| crystal | space group | system | theory | remark | result |
|---|---|---|---|---|---|
| *(CH<sub>3</sub>)<sub>3</sub>CNH<sub>2</sub> → *CH<sub>3</sub>C(CH<sub>2</sub>)(CH<sub>3</sub>)NH<sub>2</sub> + *H on CO*-precovered Ir(111), 7.8 CO* nm⁻² | - | 1.03 nm² cell | harmonic transition-state theory on optB88-vdW//rev-vdW-DF2 | the same calculation in rev-vdW-DF2 missed its lab check on clean surfaces' barriers; the layer rearranges into a higher form than its reference, and a lower one may exist; may be too fast, as any rise to the separated fragments isn't counted | 200 °C forward rate constant, log10(k/s⁻¹) -0.3; 300 °C forward rate constant, log10(k/s⁻¹) 2.0; 400 °C forward rate constant, log10(k/s⁻¹) 3.5; log10 of the reactive uptake coefficient at 300 °C, excluding site blocking by the layer -8.8 |
| InN:Si (P6₃mc) with [Si] = 8.9×10²⁰ cm⁻³ (2.78% of In sites) | - | periodic array of neutral dopants, at the undoped r2SCAN lattice, no spin-orbit coupling | HSE06 on r²SCAN geometries | this method missed its lab check | BM shift (undoped host, RBA, same electron density n) 1.732 eV; optical effective mass for the same electron doping modeled by a rigid Fermi-level shift in the undoped host 0.383 mₑ; unscreened ħω_p (undoped host, rigid bands, same electron concentration) 1.79 eV |
| SiMe4 adsorbed on fluorinated bixbyite Y2O3(111), with 3.1 bridging F per nm² | - | coverage 0.52 per nm², intact | rev-vdW-DF2//r²SCAN+rVV10 | not checked against measurements | adsorption energy E<sub>ads</sub> (negative = exothermic) -0.57 eV |
| SiC | P6<sub>3</sub>mc, #186 | 6H polytype, in shear on (10-10) along [-12-10], other stresses relaxed | r2SCAN meta-GGA | on a k-mesh that may miss the band edges | calculated band gap at 17.5% shear strain 0.26 eV; calculated band gap at 21% shear strain 0.00 eV; calculated band gap at 24.5% shear strain 0.00 eV; calculated band gap at 28% shear strain 0.00 eV; calculated band gap at 31.5% shear strain 0.00 eV; calculated band gap at 35% shear strain 0.00 eV |
| rutile TiO<sub>2</sub> | - | defect pair of a F-for-O substitution and a Mg-for-Ti substitution, charge 0, spin 1/2, about C1 symmetry, nucleus: O with 3 Ti at 1.93 to 2.00 Å, 2.71 Å from the atom with the most spin, mean of 2 alike | PBEsol on HSE06 geometries | this charge is never the stable one | isotropic ¹⁷O HFCC -2.59 MHz; ¹⁷O dipolar hyperfine coupling T (A∥ = a<sub>iso</sub> + 2T) -6.16 MHz; ¹⁷O NQCC 0.86 MHz; local spin population from Voronoi analysis 0.038 electrons |
| gas-phase dissociation TeMe(NEt2) → TeMe + NEt2 | - | - | PBE0-D3(BJ)//ωB97X-D3(BJ) | not checked against measurements | ΔE<sub>diss</sub>(0 K) 1.59 eV |
| (101)-oriented α-cristobalite SiO<sub>2</sub> with a single-silanol surface concentration of 4.9 × 10¹⁴ cm⁻² | - | Cl atom (bonded to Ga; one of 5 alike) of intact adsorbed Ga2Cl6, coverage 0.61 per nm² | r²SCAN ΔSCF on r²SCAN+rVV10 geometries | its lab check passed, but had no case like this; partly dissociated, with a bond stretched by over 18% | binding energy E<sub>b</sub> of the chlorine 2p3/2 level with respect to the vacuum level of the surface without adsorbates (calibrated to one measured line) 205.30 eV |
| bulk Ga<sub>2</sub>O<sub>3</sub> crystal | C2/m | etch reaction 1/2 Ga2O3(s) + 3 HCl(g) + N2H4(g) → GaCl3(N2H4)(g) + 1.5 H2O(g) | ωB97M-V//r²SCAN+rVV10 | only r2SCAN+rVV10 has a lab check's verdict | energy of the overall reaction per atom removed -1.43 eV |
| Rh | Fm-3m | randomly placed Ti atoms on Rh sites, 2.9 per 100 lattice sites, atoms at rest, averaged over directions | PBEsol + Kubo-Greenwood | - | ρ<sub>res</sub> 8.0 uOhm cm; residual electrical resistivity normalized by defect concentration 2.8 μΩ cm per % of sites |
| protonolysis reaction W(CH<sub>3</sub>)<sub>5</sub>(NH<sub>2</sub>)(g) + NH<sub>3</sub>(g) → W(CH<sub>3</sub>)<sub>4</sub>(NH<sub>2</sub>)<sub>2</sub>(g) + CH<sub>4</sub>(g) | - | - | PBE0-D3(BJ)//ωB97X-D3(BJ) | the same calculation in ωB97M-V missed its lab check on transition metals' reaction enthalpies | enthalpy change of the reaction at 298 K -95.0 kJ/mol |
| ferroelectric NbLiO<sub>3</sub> | - | Fe at an interstitial site | HSE06 hybrid DFT | the guest may have taken a host atom's site; this charge state isn't settled | nearest-neighbor Fe-O distance (charge state +4) 1.81 Å; nearest-neighbor Fe-O distance (charge state +3) 1.96 Å; nearest-neighbor Fe-O distance (charge state +2) 2.06 Å; nearest-neighbor Fe-O distance (charge state +1) 2.03 Å; nearest-neighbor Fe-O distance (charge state 0) 2.02 Å |
| gas-phase dissociative electron attachment e⁻ + CrO2H(OiPr) → CrO2(OiPr)⁻ + H | - | - | CCSD(T)//ωB97X-D3(BJ) | not checked against measurements; some of this molecule's thresholds have a large triples correction | thermochemical onset at 0 K 0.22 eV |
| Si(OH)<sub>2</sub>F–OSi(OH)<sub>3</sub> + H<sub>3</sub>O⁺(aq) (Si–O acid hydrolysis, SiO<sub>2</sub> cluster model) | - | no further explicit waters, etchant at 1 mol/L, associative path | ωB97M-V/SMD//B3LYP-D4 | this method missed its lab check; with so few waters the barrier may be far off | Gibbs free energy of activation ΔG‡ at 25 °C for the greatest climb from the reactants or any previously reached minimum 92.1 kJ/mol; log10 of the Eyring rate constant per bond (s⁻¹) at 25 °C and 1 M etchant -3.3; log_10 of the second-order transition-state theory rate constant per bond in M⁻¹ s⁻¹ (25 °C, dilute limit) -2.2 |
| polar orthorhombic (Pca21) Hf<sub>0.75</sub>Zr<sub>0.25</sub>O<sub>2</sub> with Gd on 6.25% of the cation sites and compensating vacancies on 1.56% of the O sites | - | stress-free, one quasi-random Hf23Zr7Gd2O63 cell | r²SCAN+rVV10 | not checked against measurements; 4f levels left out | calculated energy gap (counting any defect levels) 3.83 eV |
| amorphous In-Ga-Zn oxide (In:Ga:Zn = 1:3:6) | - | Zn atom (bonded to 4 O; 3.53 Å from the defect) at an O vacancy (charge 0; the missing O was bonded to 1 Ga and 3 Zn; nearest metals Ga at 1.6 Å, Zn at 1.7 Å, Zn at 1.8 Å, Zn at 2.7 Å and Zn at 3.0 Å) | r2SCAN meta-GGA | such values missed their lab check; a learned potential made the glass | ⁶⁷Zn NQCC (C_Q) 15.3 MHz; EFG asymmetry parameter η 0.56 |
| hydroxylated α-Al2O3(0001), with 15.3 bridging OH per nm² | - | reaction O-H* + SiMe2(OMe)2 → O-SiMe2(OMe)* + MeOH (first ligand exchange), 1.37 nm² cell | r²SCAN+rVV10 | - | post-reaction HOMO level of the slab relative to E<sub>vac</sub> (any gaseous by-product removed) -5.40 eV; vacuum-aligned lowest empty level of the slab after reaction and purge of any gaseous product -0.53 eV; Δμ<sub>z</sub> per cell (z outward, surface after the step minus surface before, any gaseous product removed) 0.12 e Å |
| GaN (gallium nitride) | - | defect pair of a Li-for-Ga substitution and a Sc-for-Ga substitution, charge -2, Cs symmetry, local vibrational mode: the highest of 9, mostly of atoms other than the defect's Li | RPBE at r²SCAN's lattice | may lie within the host's longitudinal optical band | harmonic vibrational frequency 745 cm^-1 |
| F-terminated m-HfO<sub>2</sub>(-111) (18.3 F nm⁻²) | - | top Hf atom (originally bonded to 6 F; already out on the surface, 6.3 Å from its lattice site) carrying 1 NH2 (the surface has 1 F fewer), in a rebuilt form of the surface, 1.31 nm² cell | r²SCAN+rVV10 | the surface has many rebuilt forms, and lower ones may exist; the surface is metastable, as it has a lower form | Bader partial charge on the hafnium atom 2.82 e; total net charge on the ligands (Bader) -0.57 e; Δz of the Hf atom (positive outward) 0.02 Å; bond length from the Hf atom to its nearest bonded surface atom 2.18 Å; number of bonds still linking the Hf atom to the surface 2 |
| amorphous InGaZnO<sub>4</sub> slab bearing 6.9 OH per square nanometer of surface | - | band of the antisymmetric C-H stretch of CH2 bonded to C and N (2 modes per cell) at the reacting site before the step O-SiH2(NEt2)* + H2O → O-SiH2(OH)* + HNEt2 (earlier: SiH2(NEt2)2 binds at O-H and loses NEt2 as HNEt2), 1.2 nm² cell | r²SCAN+rVV10 | one small patch, and a learned potential made the glass | average bond length for the stretching mode 1.096 Å; interatomic force constant along the bond axis, from the Cartesian Hessian 28.9 eV/Å² |
| one Ar atom on free-standing monolayer 1H-MoS2 with a vacancy of one Mo and three of its S neighbours (cut from the upper face) | - | at the transition state for passing through | r²SCAN+rVV10 | the defect has reconstructed, with an atom moved to another site | height h relative to the sheet's mid-plane (positive above) -0.24 Å; lateral separation from the defect centre 0.44 Å; QTAIM charge of Ar -0.06 e; shortest distance between the guest Ar and the S atoms of the sheet 2.88 Å; shortest distance between the guest Ar and the Mo atoms of the sheet 2.97 Å; pore expansion, average in-plane shift of the nearest S atoms away from the guest 0.63 Å |
| interstitial B atom at the TiN(111)/C54-TiSi<sub>2</sub>(001) coincidence interface with N termination on the TiN side | - | one solute atom per 1.38 nm², matched at 7:19 surface cells, rotated by 4.2°, TiN strained by -3.1% and -3.6%, with a the shortest axis and c the longest | GGA-PBEsol | not checked against measurements; an idealized interface, with no sites tried inside the TiN | segregation energy at the most stable site, relative to an interstitial site in bulk TiSi<sub>2</sub> (negative = favourable) -0.75 eV |
| MgO (magnesium oxide) | - | Cd-for-Mg substitution, charge +1, spin 1/2, about D2h symmetry, nucleus: O with 6 Mg at 2.09 to 2.12 Å, 2.94 Å from the atom with the most spin, mean of 4 alike | PBEsol on HSE06 geometries | - | isotropic ¹⁷O HFCC -0.52 MHz; ¹⁷O dipolar hyperfine coupling T (A∥ = a<sub>iso</sub> + 2T) -2.40 MHz; ¹⁷O NQCC 0.19 MHz; local spin population from Voronoi analysis 0.015 electrons |
| O vacancy near the interface of SiO2 on Si3N4 (model 2) | - | 0.6 Å into the amorphous SiO2 from interface 1, at a site bonded to 2 Si | HSE06 hybrid DFT | one site in one model | total spin magnetisation in charge state -2 0.00 μ_B; d<sub>min</sub>(Si–Si) across the vacancy, q = -2 2.79 Å |
| bare Mo(110) | - | band of the N-C stretch of CH3 bonded to N (one mode per cell) at the reacting site after the step NMe2* → NMe* + CH3* (earlier: NMe2 is adsorbed alone), 1.1 nm² cell | rev-vdW-DF2 | the product may have lower forms | average bond length for the stretching mode 1.467 Å |